Computed values

| compound | space group | method | theoretical bandgap energy [eV] |
|---|---|---|---|
| Li₅GaS₄ | P2₁/m, monoclinic | DFT (r2SCAN) | 3.37 |